First-principles data

| Formula | System | Functional | Remark | Result |
|---|---|---|---|---|
| surface reaction CCHCCHCO_ads → CHCCHC_ads + CO_ads over Ru(0001) | - | rev-vdW-DF2 | this method missed its lab check | activation barrier from the adsorbed reactant 0.94 eV |
| reaction Mo((CH3)3CN)2(N(CH3)2)2* → Mo(CH3C(CH2)(CH3)N)((CH3)3CN)(N(CH3)2)2* + H* on Mo(110) precovered with 4.6 H per nm² | in-plane cell area 1.75 nm² | rev-vdW-DF2 | this method missed its lab check on clean surfaces' barriers | activation barrier from the adsorbed reactant 0.78 eV; energy of the transition state relative to the gas-phase reactant -3.83 eV; energy of the transition state less that on the clean surface, both relative to the gas 0.09 eV |